Computed values

Formula & System & Functional & Remark & Result \\
\hline
amorphous HfO2 with 6.7 OH/nm² & reaction O-H* + Hf(NMe2)4 → O-Hf(NMe2)3* + HNMe2 (Hf(NMe2)4 = tetrakis(dimethylamido)hafnium) at a full inhibitor layer of bis(dimethylamino)dimethylsilane (bound by SiMe2(NMe2)2 + H* → SiC4H12N* + C2H7N; 1.7 per nm²), cell footprint 1.19 nm², gas pressure set to 10 Pa & transition-state theory on HSE06-D3(BJ)//r2SCAN+rVV10 & not checked against measurements; from a constrained structure, not a true saddle; includes a rearrangement of the surface; one patch of a glass that a learned potential made; the top may be a constrained point on the way into the layer; with estimated vibrations & base-10 logarithm of the per-site net rate in s⁻¹ at 150 °C, assuming no competing reactions -10.7; base-10 logarithm of the per-site net rate in s⁻¹ at 250 °C, assuming no competing reactions -10.2; base-10 logarithm of the per-site net rate in s⁻¹ at 350 °C, assuming no competing reactions -9.8 \\
amorphous SiO2 with 4.1 OH/nm² & reaction O-[C3H9Si]* + AlMe3 → O-AlMe2* + [C3H9Si]Me (AlMe3 = trimethylaluminium) at a full inhibitor layer of (dimethylamino)trimethylsilane (bound by SiMe3(NMe2) + H* → SiC3H9* + C2H7N; 2.8 per nm²), cell footprint 1.45 nm², gas pressure set to 10 Pa & transition-state theory on ωB97M-V//r2SCAN+rVV10 & not checked against measurements; one patch of a glass that a learned potential made; the slab has a lower form; with estimated vibrations & base-10 logarithm of the per-site net rate in s⁻¹ at 150 °C, assuming no competing reactions -17.2; base-10 logarithm of the per-site net rate in s⁻¹ at 250 °C, assuming no competing reactions -14.6; base-10 logarithm of the per-site net rate in s⁻¹ at 350 °C, assuming no competing reactions -12.8 \\
amorphous Si3N4 with 4.3 NH2 and 4.3 NH per 100 Å² of surface & reaction N-[C4H8O]* + Hf(NMe2)4 → N-Hf(NMe2)3* + [C4H8O]NMe2* (Hf(NMe2)4 = tetrakis(dimethylamido)hafnium) at a full inhibitor layer of butanal (bound by butanal → C4H8O*; 0.9 per nm²), cell footprint 1.16 nm², gas pressure set to 10 Pa & transition-state theory on rev-vdW-DF2//r2SCAN+rVV10 & not checked against measurements; its edge-sharing tetrahedra may be unusually reactive; one patch of a glass that a learned potential made; the product can fall back, so it assumes a further step that takes 1 s; the slab has a lower form; with estimated vibrations & base-10 logarithm of the per-site net rate in s⁻¹ at 150 °C, assuming no competing reactions -24.0; base-10 logarithm of the per-site net rate in s⁻¹ at 250 °C, assuming no competing reactions -20.9; base-10 logarithm of the per-site net rate in s⁻¹ at 350 °C, assuming no competing reactions -20.0 \\
bare W(110) & reaction [C2H3O2]* + Mo(CO)6 → [C2H3O2]Mo(CO)5* + CO at a full inhibitor layer of acetic acid (bound by AcOH → C2H3O2* + ½ H2; 7.4 per nm²), 1.48 nm² cell, gas at 10 Pa & transition-state theory on rev-vdW-DF2//r2SCAN+rVV10 & not checked against measurements; with estimated vibrations & base-10 logarithm of the per-site net rate in s⁻¹ at 150 °C, assuming no competing reactions -15.5; base-10 logarithm of the per-site net rate in s⁻¹ at 250 °C, assuming no competing reactions -13.0; base-10 logarithm of the per-site net rate in s⁻¹ at 350 °C, assuming no competing reactions -11.3 \\
amorphous Al2O3 with 7.2 OH/nm² & reaction O-H* + Mo(MeCp)(CO)2(NO) → O-Mo(CO)2(NO)* + MeCpH (Mo(MeCp)(CO)2(NO) = dicarbonyl(methylcyclopentadienyl)(nitrosyl)molybdenum) at a full inhibitor layer of (dimethylamino)trimethylsilane (bound by SiMe3(NMe2) + H* → SiC3H9* + C2H7N; 2.7 per nm²), less one molecule per cell,, cell footprint 1.11 nm², gas pressure set to 10 Pa & transition-state theory on r2SCAN+rVV10 & not checked against measurements; an unconfirmed saddle; one patch of a glass that a learned potential made; the slab has a lower form; with estimated vibrations & base-10 logarithm of the per-site net rate in s⁻¹ at 150 °C, assuming no competing reactions -10.8; base-10 logarithm of the per-site net rate in s⁻¹ at 250 °C, assuming no competing reactions -9.2; base-10 logarithm of the per-site net rate in s⁻¹ at 350 °C, assuming no competing reactions -8.1 \\
clean TiN (100) facet & reaction ZrCl4 → ZrCl3* + Cl*, cell footprint 1.16 nm², gas pressure set to 10 Pa & transition-state theory on optB88-vdW//r2SCAN+rVV10 & r2SCAN+rVV10 missed its lab check on sticking probabilities; the product can fall back, so it assumes a further step that takes 1 s & base-10 logarithm of the per-site net rate in s⁻¹ at 150 °C, assuming no competing reactions -14.6; base-10 logarithm of the per-site net rate in s⁻¹ at 250 °C, assuming no competing reactions -11.5; base-10 logarithm of the per-site net rate in s⁻¹ at 350 °C, assuming no competing reactions -9.5; base-10 logarithm of the per-site net rate in s⁻¹ at 450 °C, assuming no competing reactions -8.0 \\
bare Ru(0001) & reaction APTES → Si(OEt)2(C3H8N)* + OEt* (APTES = (3-aminopropyl)triethoxysilane), 1.01 nm² cell, gas at 10 Pa & transition-state theory on r2SCAN+rVV10 & this method missed its lab check on sticking probabilities; crowded by its periodic images; the product can fall back, so it assumes a further step that takes 1 s & base-10 logarithm of the per-site net rate in s⁻¹ at 150 °C, assuming no competing reactions 4.2; base-10 logarithm of the per-site net rate in s⁻¹ at 250 °C, assuming no competing reactions 4.1; base-10 logarithm of the per-site net rate in s⁻¹ at 350 °C, assuming no competing reactions 3.9; base-10 logarithm of the per-site net rate in s⁻¹ at 450 °C, assuming no competing reactions 3.5 \\
amorphous Ta2O5 with 4.7 OH/nm² & reaction O-H* + SiMe3(NMe2) → O-SiMe3* + HNMe2 (SiMe3(NMe2) = (dimethylamino)trimethylsilane), cell footprint 1.27 nm², gas pressure set to 10 Pa & transition-state theory on HSE06-D3(BJ)//r2SCAN+rVV10 & r2SCAN+rVV10 missed its lab check on sticking probabilities; a lower path may exist; one patch of a glass that a learned potential made; the slab has a lower form; with estimated vibrations & base-10 logarithm of the per-site net rate in s⁻¹ at 150 °C, assuming no competing reactions 4.4; base-10 logarithm of the per-site net rate in s⁻¹ at 250 °C, assuming no competing reactions 4.3; base-10 logarithm of the per-site net rate in s⁻¹ at 350 °C, assuming no competing reactions 3.9; base-10 logarithm of the per-site net rate in s⁻¹ at 450 °C, assuming no competing reactions 3.3 \\
clean copper (111) surface & reaction HfI4 → HfI3* + I* at a full inhibitor layer of acetic acid (bound by AcOH → C2H3O2* + ½ H2; 6.7 per nm²), less one molecule per cell,, cell footprint 1.48 nm², gas pressure set to 10 Pa & transition-state theory on r2SCAN+rVV10 & not checked against measurements; from a constrained structure, not a true saddle; the inhibitors move aside, over an unknown barrier; the top may be a constrained point on the way into the layer; with estimated vibrations & base-10 logarithm of the per-site net rate in s⁻¹ at 150 °C, assuming no competing reactions 0.6; base-10 logarithm of the per-site net rate in s⁻¹ at 250 °C, assuming no competing reactions 0.5; base-10 logarithm of the per-site net rate in s⁻¹ at 350 °C, assuming no competing reactions 0.4 \\
W native oxide, modeled as a-WO3 with 4.1 OH/nm² & reaction O-H* + Ru(tmm)(CO)3 → O-Ru(CO)3(tmm·H)* (Ru(tmm)(CO)3 = tricarbonyl(trimethylenemethane)ruthenium) at a full inhibitor layer of acetic acid (bound by AcOH + OH* → C2H3O2* + H2O; 3.4 per nm²), cell footprint 1.46 nm², gas pressure set to 10 Pa & transition-state theory on rev-vdW-DF2//r2SCAN+rVV10 & not checked against measurements; an unconfirmed saddle; one patch of a glass that a learned potential made; the product can fall back, so it assumes a further step that takes 1 s; with estimated vibrations & base-10 logarithm of the per-site net rate in s⁻¹ at 150 °C, assuming no competing reactions -22.4; base-10 logarithm of the per-site net rate in s⁻¹ at 250 °C, assuming no competing reactions -20.8; base-10 logarithm of the per-site net rate in s⁻¹ at 350 °C, assuming no competing reactions -19.7 \\
bare Mo(110) & reaction C4H10O3P* + H2O → BuPO3H2 + OH* at a full inhibitor layer of butylphosphonic acid (bound by BuPO3H2 → PC4H10O3* + ½ H2; 5.9 per nm²), 1.54 nm² cell, gas at 10 Pa & transition-state theory on rev-vdW-DF2//r2SCAN+rVV10 & r2SCAN+rVV10 missed its lab check on layers' densities and losses; a higher saddle may lie on the way; includes a rearrangement of the surface; other bonds change too; the loss may only thin the layer & base-10 logarithm of the per-site net rate in s⁻¹ at 150 °C, assuming no competing reactions -8.0; base-10 logarithm of the per-site net rate in s⁻¹ at 250 °C, assuming no competing reactions -6.4; base-10 logarithm of the per-site net rate in s⁻¹ at 350 °C, assuming no competing reactions -5.2; base-10 logarithm of the per-site net rate in s⁻¹ at 450 °C, assuming no competing reactions -4.4 \\